Simulation summary

1. ZrTeHBr (R3m): RPA@r2SCAN E_f -1.1 eV atom⁻¹
2. CaTiAu2Ge (I-4m2): HSE06 electronic density of states near the Fermi level (within about 0.2 eV) 0.409 states/eV per atom
3. AgInSTe (I212121): SevenNet-0 (machine-learned potential) θD^el 144.1 K
4. K3TlIn2I6 (Cm): WC electron effective mass 0.35 m_0
5. KLaTi2O6 (Imm2): evGW0@r2SCAN calculated electronic band gap 3.9 eV
6. BaTe3 (P-421m): PET-MAD-S 1.6 (machine-learned potential) E_f -1.1 eV atom⁻¹
7. La5Ag (P4/mmm): PET-OMat-S (machine-learned potential) lowest q = 0 optical phonon frequency ν_opt (minus sign if imaginary) 40.19 cm-1
8. ordered Hf0.25Zr0.5Ti0.25N (Pmm2): rev-vdW-DF2 E_f -1.9 eV atom⁻¹
9. PbCdSSe (R3m): r2SCAN lowest q = 0 optical phonon frequency ν_opt (minus sign if imaginary) 58.81 cm-1, average lattice thermal conductivity at 300 K 1.024 W/mK, basal-plane (⊥ c) lattice thermal conductivity at T = 300 K 1.008 W/mK, c-axis lattice thermal conductivity at 300 K 1.056 W/mK, mean κ_lat of the monoisotopic crystal at T = 300 K 1.025 W/mK
10. BaFe2PAs (I4mm): r2SCAN+rVV10 electronic density of states near the Fermi level (within about 0.2 eV) 0.552 states/eV per atom
11. ScAlNAs (R3m), on the lattice of GaAlNAs: PET-OMat-S (machine-learned potential) lowest q = 0 optical phonon frequency ν_opt (minus sign if imaginary) -33.02 cm-1
12. Ce3YO (Pm-3m), pressurized to 0.5 GPa: PBEsol average volume per atom 23 Å^3/atom
13. YCuZn (Cmcm), at the lattice parameters of YPdZn: HSE06 electronic density of states near the Fermi level (within about 0.2 eV) 0.506 states/eV per atom
14. PbGaAlO4 (P4/nbm): HSE06 (remark: without LO-TO splitting) highest optical phonon frequency at Γ 793 cm-1
15. MgZr3As (Pm-3m): WC electronic density of states near the Fermi level (within about 0.2 eV) 0.745 states/eV per atom
16. AlGaSSe2 (Cc): PBEsol bulk elastic modulus 27 GPa
17. NaLi2Nb3O6 (Cm): MACE-MPA-0 (machine-learned potential) isotropic shear modulus μ (Hill approximation) 71.01 GPa, Young's modulus (Voigt–Reuss–Hill average) 184.6 GPa, Γ-point frequency of the computational cell's topmost phonon branch 542.9 cm-1, mixing energy relative to LiNbO2 and NaNbO2 in the R3m structure 19.17 meV per atom, Poisson's ratio (Voigt–Reuss–Hill average) 0.300, speed of sound (longitudinal, polycrystalline) 6.795 km s⁻¹
18. In3YSb2S6 (Cm): rMS-RPBEl directionally averaged hole effective mass (harmonic mean) 0.757 m_0
19. PdPb2 (I4/mcm): HSE12s electronic density of states near the Fermi level (within about 0.2 eV) 0.408 states/eV per atom
20. ordered Al0.5In0.5P0.25As0.25Sb0.5 (Fmm2): PBEsol (remark: without LO-TO splitting) highest optical phonon frequency at Γ 363 cm-1
21. TaRu3 (P63/mmc): LDA electronic density of states near the Fermi level (within about 0.2 eV) 1.248 states/eV per atom
22. NH4Br (Imm2): PBEsol (remark: doubtful: two programs disagree under PBEsol) lowest q = 0 optical phonon frequency ν_opt (minus sign if imaginary) 130.4 cm-1
23. TaVC (Cm): r2SCAN average volume per atom 12 Å^3/atom
24. ordered BaSe0.25Te0.75 (Pmmm): r2SCAN longest Ba–neighbour distance in the first coordination sphere 3.570 Å
25. Sn2PtS2Se4 (P3m1): rVV10 elastic stiffness coefficient c44 11.25 GPa, Poisson's ratio (Voigt–Reuss–Hill average) 0.289
26. ScAu2Zn (Fm-3m): HISS average volume per atom 18 Å^3/atom
27. Th2As2Se (P-3m1): r2SCAN average volume per atom 28 Å^3/atom
28. ordered AuNiAs0.5P0.5 (P4mm): HSE06 electronic density of states near the Fermi level (within about 0.2 eV) 0.501 states/eV per atom
29. KCuAgBiCl6 (R3): PBEsol electron effective mass 0.84 m_0
30. D022 VAl3 (I4/mmm), -0.5% biaxial strain in the (110) plane: HISS (remark: without LO-TO splitting) highest optical phonon frequency at Γ 420 cm-1
31. ordered Ca2Ta0.5Nb0.5N3 (C2): HSE06 calculated electronic band gap 2.1 eV
32. Mg2Pb2SnS5 (R3m), pressurized to 4 GPa: PET-MAD-S 1.6 (machine-learned potential) lowest q = 0 optical phonon frequency ν_opt (minus sign if imaginary) 40.67 cm-1